DFT results

Formula; System; Method; Remark; Result
thermal ALD of TiSi2 on Si-terminated C49-TiSi2(021) (axes a < c < b) from TiI4, then SiH4, then H2; doses: 10 Pa for 2 s then 100 Pa for 10 s then 100 Pa for 10 s, with 5 s purges; a mean-field microkinetic model on r2SCAN+rVV10//rev-vdW-DF2 (worse than guessing on published processes); "this model missed its lab check; some by-products' volatility is assumed; no growth of TiSi2; that may be false, as this functional puts deposition too far uphill"; "net Si gain per ALD cycle at a substrate temperature of 200 °C 0.00 atoms/nm²; net Ti gain per ALD cycle at a substrate temperature of 200 °C 0.00 atoms/nm²"
thermal atomic layer deposition of TaSi2 from TaF5 followed by SiH4 on the Si-terminated TaSi2(10-12) surface; doses: 10 Pa for 2 s then 100 Pa for 10 s, with 5 s purges; a mean-field microkinetic model on r2SCAN+rVV10//rev-vdW-DF2 (worse than guessing on published processes); "this model missed its lab check; some by-products' volatility is assumed; saturation is unsure, as dense layers rebuild the surface; self-limited growth"; "net Si gain per ALD cycle at a substrate temperature of 200 °C 2.3 atoms/nm²; net Ta gain per ALD cycle at a substrate temperature of 200 °C 1.2 atoms/nm²"
thermal ALD of WSi2 on Si-terminated tetragonal WSi2(112) from WCl6, then Si3H8; doses: 10 Pa for 2 s then 100 Pa for 10 s, with 5 s purges; a mean-field microkinetic model on RPBE//rev-vdW-DF2 (worse than guessing on published processes); "this model missed its lab check; some by-products' volatility is assumed; saturation is unsure, as dense layers rebuild the surface; etching; that may be false, as this functional puts deposition too far uphill; etching may be this functional's error"; "net Si gain per ALD cycle at a substrate temperature of 400 °C -4.3 atoms/nm²; net W gain per ALD cycle at a substrate temperature of 400 °C -2.2 atoms/nm²"